Relaxed structures from a DFT study of Ag on Zn's site next to interstitial H in ZnS (F-43m)

They can include metastable forms and reference structures, such as a clean host or a free molecule. Learned potentials proposed many of the starting structures, and made any amorphous part.

A periodic cell (AgHS128Zn127, charge +1, net moment 1 μB), relaxed in r2SCAN:
257
Lattice="-10.7803 10.7803 10.7803 10.7803 -10.7803 10.7803 10.7803 10.7803 -10.7803" pbc="T T T"
Zn 8.112 10.767 -8.085
S 6.745 9.436 -6.736
Zn 5.394 5.364 -5.366
Zn 10.778 5.391 -5.39
Zn 8.094 8.08 -5.381
Zn 5.387 10.778 -5.383
S 14.803 4.09 -4.082
S 4.039 4.032 -4.031
S 9.421 4.049 -4.048
S 6.733 6.739 -4.045
S 12.117 6.751 -4.049
S 9.43 9.439 -4.044
S 6.736 12.128 -4.048
S 4.048 14.821 -4.044
Zn 5.39 2.689 -2.687
Zn 10.764 2.707 -2.698
Zn 16.149 2.762 -2.745
Zn 2.696 5.39 -2.691
Zn 8.079 5.394 -2.693
Zn 13.461 5.408 -2.7
Zn 5.389 8.085 -2.693
Zn 10.775 8.093 -2.693
Zn 2.694 10.78 -2.693
Zn 8.081 10.782 -2.694
Zn 5.39 13.472 -2.694
Zn 2.701 16.166 -2.693
S 14.663 1.52 -1.446
S 12.076 4.094 -1.357
S 9.411 6.759 -1.351
S 6.73 9.438 -1.35
S 4.047 12.122 -1.35
S 1.368 14.802 -1.351
S 4.04 1.345 -1.344
S 9.429 1.35 -1.349
S 1.349 4.044 -1.345
S 6.734 4.045 -1.347
S 4.042 6.74 -1.347
S 14.817 6.741 -1.349
S 1.348 9.433 -1.347
S 9.428 12.127 -1.348
S 6.735 14.819 -1.348
S 1.349 20.209 -1.349
Zn 5.389 -0.001 -0.001
Zn 10.76 0.001 0.003
Zn 2.697 2.697 0.001
Zn 8.079 2.698 0
Zn 13.399 2.779 0.019
Zn 0.017 5.408 -0.006
Zn 5.389 5.393 0.001
Zn 10.745 5.426 0.006
Zn 2.7 8.092 -0.001
Zn 8.071 8.098 0.005
Zn 0.002 10.78 0.001
Zn 5.388 10.779 0.003
Zn 10.775 10.78 0.002
Zn 2.707 13.463 0.005
Zn 8.074 13.465 0
Zn 0.035 16.136 0.006
Zn 5.389 16.166 0.002
H 15.418 -0.75 0.763
S 4.041 -1.345 1.343
S 1.348 1.349 1.347
S 6.736 1.347 1.346
S 12.108 1.36 1.347
S 4.042 4.045 1.349
S 9.421 4.05 1.347
S 14.813 4.059 1.348
S 12.121 6.746 1.348
S -1.346 9.433 1.349
S -1.342 14.813 1.347
S 1.354 17.512 1.348
S -1.332 20.205 1.348
S 17.591 1.422 1.416
S -1.322 4.069 1.356
S 1.356 6.747 1.352
S 6.731 6.742 1.351
S 4.043 9.434 1.353
S 9.427 9.437 1.351
S 1.351 12.123 1.351
S 6.732 12.123 1.353
S 4.045 14.818 1.351
S 14.629 -1.54 1.542
Zn 5.391 -2.688 2.687
Zn 2.697 0 2.693
Zn 8.078 0 2.696
Zn 0.009 2.697 2.696
Zn 5.387 2.692 2.691
Zn 10.756 2.71 2.704
Zn 16.156 2.723 2.695
Zn -2.694 5.401 2.696
Zn 2.697 5.393 2.696
Zn 8.076 5.394 2.696
Zn 13.464 5.407 2.701
Zn 0.002 8.089 2.696
Zn 5.389 8.089 2.7
Zn 10.777 8.092 2.696
Zn 2.697 10.78 2.7
Zn 8.082 10.781 2.7
Zn 0.003 13.467 2.695
Zn 5.389 13.473 2.701
Zn -2.681 16.148 2.704
Zn 2.701 16.168 2.696
Zn 0.016 18.855 2.701
Zn 13.372 0.072 2.79
S 9.422 -4.05 4.05
S 4.04 -4.028 4.031
S 1.349 -1.344 4.041
S 6.736 -1.347 4.043
S 4.042 1.347 4.042
S 9.426 1.346 4.044
S -1.339 1.351 4.046
S 14.825 1.356 4.044
S 1.351 4.046 4.046
S 6.736 4.037 4.039
S 12.127 4.042 4.04
S -4.04 4.052 4.046
S -1.346 6.742 4.046
S 4.042 6.74 4.05
S 9.436 6.732 4.037
S 1.349 9.433 4.05
S -1.355 12.128 4.039
S 9.429 12.127 4.048
S -4.046 14.817 4.044
S 1.341 14.827 4.037
S 6.735 14.82 4.048
S -1.349 17.518 4.04
S 12.091 -1.363 4.072
S 6.736 9.433 4.052
S 4.042 12.127 4.052
Zn 5.395 -5.363 5.368
Zn 10.775 -5.395 5.394
Zn 2.696 -2.691 5.389
Zn 8.08 -2.693 5.393
Zn 13.467 -2.702 5.41
Zn 0.006 -0.004 5.394
Zn 5.389 -0.001 5.391
Zn 10.753 0.005 5.414
Zn -2.696 2.695 5.389
Zn 2.695 2.689 5.389
Zn 8.08 2.692 5.392
Zn 13.469 2.705 5.399
Zn -5.395 5.397 5.393
Zn -0.002 5.39 5.39
Zn 5.385 5.376 5.379
Zn 10.78 5.389 5.39
Zn -2.702 8.086 5.389
Zn 2.695 8.086 5.394
Zn 8.091 8.079 5.381
Zn -5.392 10.78 5.391
Zn -0.015 10.777 5.379
Zn 5.396 10.787 5.396
Zn -2.699 13.471 5.392
Zn 2.688 13.483 5.381
Zn 8.082 13.474 5.396
S 9.429 -6.74 6.744
S 6.736 -4.039 6.74
S 12.12 -4.049 6.745
S 9.421 -1.35 6.75
S 4.041 -1.346 6.738
S 14.821 -1.349 6.735
S 1.347 1.348 6.738
S 6.735 1.346 6.739
S 12.128 1.344 6.735
S -1.349 4.042 6.736
S 4.042 4.038 6.737
S 9.438 4.032 6.732
S -4.043 6.739 6.738
S 1.347 6.739 6.742
S 6.749 6.714 6.722
S 12.14 6.728 6.731
S -6.737 9.432 6.738
S -1.353 9.434 6.737
S 9.478 9.414 6.698
S -4.045 12.126 6.739
S 1.323 12.141 6.722
S 4.046 9.438 6.754
S 6.737 12.128 6.758
Zn 8.151 10.76 8.036
Zn 10.786 -8.082 8.084
Zn 8.087 -5.383 8.084
Zn 5.388 -2.693 8.085
Zn 10.779 -2.693 8.089
Zn 2.694 -0.003 8.087
Zn 8.078 0.001 8.093
Zn -0.006 2.689 8.084
Zn 5.389 2.69 8.086
Zn 10.783 2.69 8.087
Zn -2.702 5.385 8.084
Zn 2.688 5.374 8.077
Zn 8.096 5.375 8.082
Zn -5.394 8.085 8.087
Zn -0.017 8.079 8.077
Zn 5.391 8.054 8.057
Zn 10.797 8.072 8.08
Zn -8.084 10.779 8.085
Zn -2.702 10.781 8.086
Zn 2.662 10.782 8.057
S 6.908 9.274 9.335
S 9.436 -9.432 9.432
S 6.737 -6.733 9.432
S 9.433 -4.04 9.435
S 1.343 -1.345 9.434
S 6.734 -1.349 9.436
S 4.04 1.348 9.433
S 9.434 1.346 9.434
S 1.342 4.039 9.432
S 6.739 4.04 9.432
S -6.736 6.735 9.434
S -1.353 6.734 9.431
S 4.046 6.727 9.429
S 9.483 6.687 9.423
S -4.044 9.431 9.433
S 1.336 9.438 9.429
Ag 5.761 11.153 10.244
Zn 2.596 7.988 10.713
Zn 8.123 -8.046 10.785
Zn 5.389 -5.38 10.774
Zn 2.691 -2.691 10.78
Zn 8.086 -2.692 10.781
Zn 5.388 0 10.779
Zn 2.689 2.688 10.779
Zn 8.087 2.69 10.78
Zn -0.03 5.362 10.775
Zn 5.391 5.371 10.783
Zn 8.168 8.011 10.799
Zn -8.083 8.082 10.78
Zn -2.703 8.08 10.779
Zn -10.771 10.781 10.774
S 6.738 -4.041 12.127
S 4.044 -1.348 12.124
S 1.343 1.347 12.128
S 6.736 1.347 12.126
S -1.363 4.029 12.132
S 4.039 4.037 12.128
S -4.044 6.735 12.128
S 1.311 6.703 12.141
S 6.749 6.719 12.128
S -1.355 9.43 12.128
Zn 5.389 -2.691 13.473
Zn 2.701 0.002 13.467
Zn 8.08 -0.002 13.471
Zn -0.007 2.689 13.477
Zn 5.389 2.689 13.476
Zn -2.703 5.384 13.477
Zn 2.686 5.363 13.481
Zn -0.028 8.077 13.481
Zn 5.461 7.984 13.57
S 4.045 -4.04 14.821
S 1.361 -1.349 14.811
S 6.735 -1.347 14.822
S 4.042 1.347 14.823
S 1.339 4.033 14.83
S 4.026 6.703 14.853
Zn 0.025 0.006 16.148
Zn 2.698 -2.693 16.17
Zn 2.696 2.691 16.173
S 1.35 1.347 17.52

A periodic cell (AgHS128Zn127), relaxed in r2SCAN:
257
Lattice="-10.7803 10.7803 10.7803 10.7803 -10.7803 10.7803 10.7803 10.7803 -10.7803" pbc="T T T"
S 9.432 9.432 -9.433
Zn 10.781 8.086 -8.085
Zn 8.09 10.78 -8.081
S 9.433 6.739 -6.737
S 14.808 6.737 -6.723
S 6.747 9.435 -6.727
Zn 5.389 5.392 -5.387
Zn 10.778 5.39 -5.39
Zn 8.092 8.084 -5.383
Zn 13.466 8.089 -5.382
Zn 5.393 10.78 -5.385
S 14.822 4.044 -4.041
S 6.738 6.738 -4.041
S 12.123 6.736 -4.039
S 4.041 9.432 -4.043
S 9.434 9.437 -4.04
S 6.738 12.129 -4.043
S 4.043 14.824 -4.043
Zn 5.367 2.715 -2.693
Zn 10.779 2.7 -2.696
Zn 16.192 2.717 -2.7
Zn 8.085 5.39 -2.696
Zn 13.475 5.393 -2.696
Zn 5.39 8.086 -2.693
Zn 10.779 8.088 -2.696
Zn 8.086 10.785 -2.694
Zn 5.37 13.456 -2.697
Zn 2.699 16.172 -2.694
S 9.419 1.357 -1.351
S 9.435 6.736 -1.352
S 4.039 1.349 -1.347
S 14.851 1.376 -1.336
S 1.344 4.044 -1.345
S 6.733 4.048 -1.35
S 12.127 4.044 -1.348
S 4.04 6.741 -1.346
S 1.343 9.429 -1.344
S 6.739 9.434 -1.35
S 4.029 12.115 -1.347
S 1.349 14.825 -1.35
S 6.699 14.785 -1.335
Zn 5.384 0 0.001
Zn 16.19 0.004 0.004
Zn 2.692 2.694 -0.001
Zn 8.074 2.706 0.003
Zn 13.479 2.715 0.004
Zn 0 5.391 0.005
Zn 5.389 5.394 -0.001
Zn 10.779 5.393 0.001
Zn 2.692 8.084 0.005
Zn 8.093 8.089 -0.008
Zn 13.466 8.085 -0.008
Zn -0.001 10.778 0.005
Zn 5.388 10.779 -0.002
Zn 2.693 13.474 -0.002
Zn 8.079 13.469 0.008
Zn 5.383 16.165 0.008
Zn 10.706 0.087 0.087
S 4.039 -1.348 1.35
S 1.347 1.335 1.335
S 6.737 1.346 1.347
S -1.349 4.043 1.349
S 4.048 4.038 1.339
S 9.433 4.044 1.348
S 6.752 6.737 1.334
S 12.126 6.737 1.347
S 4.044 9.433 1.345
S 9.435 9.434 1.346
S 1.347 12.13 1.345
S 1.348 17.521 1.346
S 9.419 -1.352 1.357
S 14.851 -1.337 1.376
S 12.138 1.376 1.376
S 17.524 1.353 1.353
S 14.828 4.049 1.353
S 1.347 6.737 1.352
S -1.349 9.433 1.352
S 6.732 12.119 1.354
S 4.033 14.818 1.353
Zn 5.367 -2.694 2.715
Zn 10.779 -2.696 2.701
Zn 16.192 -2.701 2.717
Zn 2.692 -0.001 2.694
Zn 8.074 0.003 2.706
Zn 13.479 0.004 2.715
Zn -0.003 2.676 2.676
Zn 5.39 2.694 2.694
Zn 10.774 2.717 2.717
Zn 16.175 2.701 2.701
Zn -2.691 5.395 2.702
Zn 2.702 5.385 2.689
Zn 8.086 5.393 2.695
Zn 13.475 5.395 2.699
Zn -0.004 8.082 2.702
Zn 5.409 8.087 2.673
Zn 10.78 8.087 2.696
Zn 2.695 10.781 2.69
Zn 8.088 10.779 2.695
Zn 0.001 13.495 2.673
Zn 5.388 13.474 2.696
Zn -2.693 16.172 2.695
Zn 2.693 16.174 2.695
S 14.822 -4.042 4.044
S 6.733 -1.35 4.048
S 1.344 -1.346 4.045
S 12.127 -1.348 4.044
S -1.349 1.348 4.044
S 4.048 1.339 4.038
S 9.433 1.348 4.044
S 14.828 1.353 4.049
S -4.04 4.046 4.046
S 1.36 4.005 4.005
S 6.745 4.037 4.038
S 4.079 6.73 4.006
S 9.433 6.739 4.043
S 1.351 9.437 4.037
S 6.742 9.43 4.039
S 4.041 12.127 4.043
S -1.356 12.165 4.006
S 1.344 14.828 4.039
S 12.13 4.053 4.053
S -1.348 6.738 4.052
S 9.431 12.114 4.058
S 6.732 14.818 4.051
Zn 2.723 8.077 5.343
Zn -0.009 10.809 5.343
Zn 5.389 -5.388 5.392
Zn 10.778 -5.39 5.39
Zn 8.085 -2.697 5.39
Zn 13.475 -2.696 5.393
Zn 0 0.005 5.391
Zn 5.389 -0.002 5.394
Zn 10.779 0.001 5.393
Zn -2.69 2.701 5.396
Zn 2.702 2.689 5.385
Zn 8.086 2.694 5.393
Zn 13.475 2.699 5.395
Zn -5.385 5.395 5.396
Zn 0.032 5.357 5.357
Zn 5.393 5.383 5.383
Zn 10.779 5.397 5.398
Zn -2.729 8.118 5.357
Zn 8.084 8.084 5.391
Zn 5.4 10.783 5.379
Zn 10.784 10.772 5.399
Zn -2.703 13.479 5.383
Zn 2.698 13.486 5.379
S 1.497 6.622 6.622
S -1.464 9.583 6.622
S 9.433 -6.737 6.739
S 14.808 -6.723 6.737
S 6.738 -4.042 6.739
S 12.123 -4.039 6.737
S 9.435 -1.352 6.737
S 4.04 -1.347 6.741
S 6.752 1.333 6.737
S 12.126 1.347 6.738
S 1.347 1.352 6.737
S 4.079 4.006 6.73
S 9.433 4.043 6.739
S -1.348 4.052 6.738
S -4.034 6.738 6.738
S 6.735 6.735 6.736
S 12.131 6.74 6.74
S -6.734 9.433 6.737
S 4.051 9.429 6.725
S 9.431 9.428 6.741
S 1.343 12.137 6.725
S 6.739 12.128 6.739
S -4.08 12.165 6.73
S -1.35 14.821 6.736
Ag -0.418 7.668 7.668
Zn 2.781 10.867 8.011
Zn 10.781 -8.085 8.086
Zn 8.092 -5.383 8.085
Zn 13.466 -5.382 8.09
Zn 5.39 -2.694 8.086
Zn 10.779 -2.696 8.088
Zn 2.692 0.004 8.085
Zn 8.093 -0.009 8.09
Zn 13.466 -0.008 8.085
Zn -0.004 2.702 8.082
Zn 5.409 2.673 8.087
Zn 10.78 2.695 8.087
Zn 2.723 5.343 8.077
Zn -2.729 5.357 8.118
Zn 8.084 5.39 8.084
Zn -5.384 8.082 8.082
Zn 5.395 8.084 8.085
Zn 10.782 8.084 8.084
Zn -8.081 10.778 8.085
Zn -2.743 10.809 8.077
Zn 8.087 10.781 8.084
H 0.741 8.826 8.827
S 9.432 -9.433 9.432
S 6.747 -6.728 9.435
S 4.041 -4.043 9.432
S 9.434 -4.041 9.437
S 6.739 -1.35 9.435
S 1.343 -1.345 9.429
S 4.044 1.345 9.433
S 9.435 1.346 9.434
S -1.349 1.352 9.433
S 1.351 4.037 9.437
S 6.742 4.039 9.431
S -6.734 6.737 9.433
S 4.051 6.725 9.429
S 9.431 6.741 9.428
S -9.43 9.429 9.429
S -4.049 9.437 9.437
S 6.738 9.432 9.433
S -1.464 6.622 9.583
S 1.532 9.618 9.618
Zn 8.09 -8.082 10.781
Zn 5.393 -5.385 10.781
Zn 8.086 -2.694 10.785
Zn -0.001 0.004 10.778
Zn 5.388 -0.002 10.779
Zn 2.695 2.689 10.781
Zn 8.088 2.695 10.779
Zn -0.009 5.343 10.809
Zn 5.4 5.379 10.784
Zn 10.784 5.398 10.772
Zn -8.082 8.084 10.778
Zn -2.743 8.077 10.809
Zn 8.087 8.084 10.781
Zn 10.78 10.772 10.772
Zn 2.781 8.011 10.868
S 6.738 -4.043 12.129
S 4.029 -1.347 12.115
S 1.347 1.345 12.13
S 6.732 1.353 12.119
S 4.041 4.043 12.127
S 9.431 4.057 12.114
S 1.343 6.725 12.138
S 6.739 6.739 12.128
S -1.356 4.006 12.165
S -4.08 6.73 12.165
Zn 5.37 -2.698 13.456
Zn 2.693 -0.002 13.474
Zn 8.079 0.007 13.469
Zn 0.001 2.673 13.495
Zn 5.388 2.695 13.474
Zn -2.703 5.383 13.479
Zn 2.698 5.379 13.487
S 4.043 -4.043 14.824
S 1.349 -1.35 14.825
S 6.699 -1.335 14.785
S 4.033 1.353 14.818
S 1.344 4.039 14.828
S 6.732 4.051 14.818
S -1.35 6.735 14.821
Zn 2.699 -2.694 16.172
Zn 5.383 0.007 16.165
Zn -2.693 2.694 16.172
Zn 2.693 2.695 16.174
S 1.348 1.345 17.522

A periodic cell (AgHS128Zn127, charge -2), relaxed in r2SCAN:
257
Lattice="-10.7803 10.7803 10.7803 10.7803 -10.7803 10.7803 10.7803 10.7803 -10.7803" pbc="T T T"
S 9.434 9.439 -9.433
Zn 10.787 8.092 -8.089
Zn 8.081 10.775 -8.081
S 6.739 9.426 -6.733
Zn 5.393 5.387 -5.377
Zn 10.775 5.401 -5.402
Zn 8.083 8.076 -5.383
Zn 5.396 10.776 -5.378
Zn 8.085 13.469 -5.399
S 9.426 4.073 -4.071
S 4.056 4.036 -4.031
S 6.747 6.73 -4.036
S 12.122 6.737 -4.043
S 4.05 9.424 -4.036
S 9.433 9.438 -4.048
S 6.746 12.127 -4.037
S 4.047 14.823 -4.04
Zn 8.05 5.342 -2.651
Zn 2.708 5.388 -2.694
Zn 13.47 5.386 -2.694
Zn 5.394 8.07 -2.693
Zn 10.773 8.085 -2.699
Zn 2.711 10.776 -2.685
Zn 8.088 10.777 -2.69
Zn 5.391 13.476 -2.695
Zn 5.441 2.727 -2.638
S 12.128 4.044 -1.356
S 9.427 6.748 -1.364
S 6.736 14.821 -1.351
S 4.039 17.515 -1.351
S 6.809 3.984 -1.284
S 17.517 4.026 -1.333
S 4.054 6.727 -1.341
S 14.821 6.736 -1.344
S 1.353 9.426 -1.345
S 6.741 9.43 -1.346
S 12.11 9.433 -1.333
S 4.055 12.126 -1.338
S 1.348 14.824 -1.346
Zn 0.011 0.003 0.003
Zn 16.153 -0.001 0.004
Zn 2.713 2.697 -0.001
Zn 13.507 2.707 -0.014
Zn 18.864 2.683 0.011
Zn 5.436 5.334 -0.032
Zn 0.004 5.388 -0.001
Zn 10.792 5.423 -0.014
Zn 2.705 8.074 -0.005
Zn 8.083 8.068 0.004
Zn 5.399 10.776 0.004
Zn 10.767 10.779 0.011
Zn 2.692 13.471 -0.004
Zn 5.387 16.171 0.002
Zn 2.694 18.863 0.002
Zn 10.458 0.307 0.298
Zn 8.392 2.374 0.297
H 9.476 1.391 1.244
S 1.356 1.349 1.35
S 6.567 1.396 1.299
S -1.344 4.037 1.346
S 4.008 4.084 1.344
S 14.842 4.064 1.35
S 6.718 6.747 1.347
S 1.335 6.751 1.345
S 12.148 6.757 1.35
S 4.04 9.436 1.346
S 1.342 12.125 1.343
S 6.744 12.13 1.347
S 4.036 14.815 1.343
S 1.339 17.512 1.343
S 17.513 1.341 1.355
S 12.258 1.387 1.38
S 9.471 4.173 1.38
S 9.425 9.428 1.355
Zn 2.719 0 2.696
Zn 13.502 -0.013 2.709
Zn 0.012 2.696 2.696
Zn 5.361 2.715 2.68
Zn 10.747 2.663 2.65
Zn 16.159 2.693 2.698
Zn 2.683 5.409 2.696
Zn 8.071 5.417 2.709
Zn 13.471 5.387 2.704
Zn -0.005 8.094 2.695
Zn 5.382 8.083 2.695
Zn 10.777 8.075 2.698
Zn -2.697 10.779 2.697
Zn 2.691 10.78 2.693
Zn 8.08 10.777 2.7
Zn -0.012 13.464 2.695
Zn 5.396 13.482 2.691
Zn 2.674 16.15 2.692
Ag 8.01 -0.074 2.776
S 12.133 -1.353 4.046
S 1.352 -1.347 4.041
S -1.345 1.345 4.037
S 6.732 4.049 4.046
S 1.343 4.051 4.049
S 12.14 4.056 4.046
S -1.347 6.73 4.031
S 1.347 9.434 4.04
S 6.73 9.435 4.047
S -1.354 12.122 4.045
S 4.052 12.127 4.028
S 1.333 14.809 4.039
S -1.349 17.528 4.028
S 4.001 17.477 4.047
S 9.439 -4.054 4.062
S 14.83 -4.05 4.051
S 14.841 1.347 4.067
S 4.03 1.354 4.062
S 9.512 1.427 4.148
S 4.035 6.746 4.051
S 9.432 6.757 4.067
S 6.591 -1.494 4.192
Zn 5.385 -5.387 5.394
Zn 10.781 -5.392 5.395
Zn 2.698 -2.7 5.394
Zn 8.07 -2.721 5.413
Zn 13.47 -2.691 5.385
Zn 0.006 0 5.386
Zn 5.364 -0.015 5.413
Zn 10.789 0.024 5.393
Zn 2.692 2.696 5.395
Zn 8.109 2.704 5.393
Zn 13.463 2.703 5.385
Zn 0.004 5.403 5.401
Zn 5.393 5.386 5.385
Zn 10.788 5.379 5.385
Zn 16.166 5.39 5.388
Zn -2.694 8.072 5.382
Zn 2.691 8.089 5.403
Zn 8.08 8.092 5.402
Zn 13.474 8.082 5.388
Zn -0.003 10.778 5.402
Zn 5.381 10.779 5.397
Zn 10.774 10.781 5.382
Zn -2.698 13.473 5.402
Zn 2.705 13.471 5.378
S 12.135 -4.048 6.742
S 9.439 -1.356 6.737
S 1.338 1.35 6.744
S 6.729 1.355 6.737
S -1.348 4.032 6.724
S 4.036 4.05 6.742
S -4.048 6.732 6.73
S 6.728 6.746 6.745
S 12.128 6.743 6.741
S 1.34 6.751 6.749
S -1.344 9.4 6.712
S 4.034 9.443 6.745
S 9.431 9.441 6.743
S -4.076 12.132 6.712
S 1.378 12.121 6.709
S 6.742 12.129 6.732
S 4.041 14.818 6.737
S 6.732 -4.085 6.779
S 4 -1.352 6.779
S 12.16 1.348 6.768
S 9.432 4.076 6.768
Zn -2.722 10.755 8.024
Zn 0.02 13.496 8.018
Zn 10.785 -8.088 8.088
Zn 8.087 -5.413 8.106
Zn 5.385 -2.7 8.08
Zn 10.78 -2.694 8.078
Zn 2.672 0.002 8.106
Zn 8.085 0 8.058
Zn -0.003 2.7 8.088
Zn 5.39 2.695 8.078
Zn 10.782 2.697 8.071
Zn -2.693 5.381 8.068
Zn 2.692 5.404 8.086
Zn 8.08 5.407 8.095
Zn 13.476 5.391 8.082
Zn -5.386 8.09 8.089
Zn 0.031 8.137 8.142
Zn 5.374 8.09 8.088
Zn 10.78 8.087 8.085
Zn 2.646 10.746 8.129
Zn 8.081 10.784 8.091
Zn 5.389 13.469 8.081
S -1.348 12.128 9.217
S 9.435 -9.434 9.438
S 12.127 -6.737 9.431
S 9.436 -4.046 9.435
S 6.739 -1.346 9.424
S 9.431 1.347 9.423
S -1.35 1.35 9.438
S 4.038 1.352 9.435
S 1.347 4.042 9.431
S 6.73 4.049 9.435
S -1.343 6.706 9.393
S 4.032 6.75 9.439
S 9.43 6.75 9.442
S -4.047 9.429 9.422
S 6.734 9.437 9.434
S 12.126 9.432 9.43
S -6.77 12.133 9.394
S 4.052 12.123 9.416
S 1.289 9.505 9.496
Zn 2.639 8.132 10.748
Zn 5.397 -5.383 10.78
Zn 2.702 -2.687 10.78
Zn 8.088 -2.69 10.77
Zn 5.395 0.004 10.77
Zn 10.779 -0.001 10.768
Zn -2.692 2.707 10.783
Zn 2.693 2.7 10.779
Zn 8.084 2.695 10.768
Zn 0.001 5.409 10.779
Zn 5.378 5.401 10.775
Zn 10.775 5.388 10.776
Zn -2.684 8.06 10.758
Zn 8.08 8.095 10.785
Zn -5.416 10.792 10.758
S 6.747 -4.035 12.124
S 4.049 -1.337 12.124
S 9.43 -1.342 12.123
S 6.743 1.346 12.123
S 1.341 1.352 12.127
S 4.055 4.031 12.126
S 9.429 4.038 12.124
S -1.347 4.051 12.13
S -4.061 6.728 12.123
S 1.388 6.703 12.125
S 6.74 6.735 12.126
S -1.3 9.263 12.079
S -6.748 9.415 12.123
S 4.051 9.414 12.127
Zn 8.086 -5.396 13.469
Zn 5.392 -2.692 13.471
Zn 2.689 0.001 13.469
Zn 0 2.707 13.477
Zn 5.398 2.691 13.475
Zn -2.696 5.415 13.476
Zn 2.713 5.378 13.476
Zn 8.084 5.387 13.474
Zn -5.413 8.063 13.491
Zn 0.02 8.057 13.461
Zn 5.387 8.078 13.475
S 6.738 -6.739 14.82
S 4.049 -4.035 14.819
S 1.346 -1.346 14.82
S 6.735 -1.349 14.82
S 4.034 1.349 14.811
S -1.351 1.351 14.817
S -4.043 4.048 14.822
S 1.356 4.039 14.83
S 6.738 4.043 14.82
Zn 5.376 0.002 16.162
Zn -2.696 2.702 16.167
Zn 2.707 2.699 16.181
S 4.036 -1.352 17.511
S 1.336 1.348 17.504
S -1.345 4.034 17.525
Zn 2.685 0.003 18.849
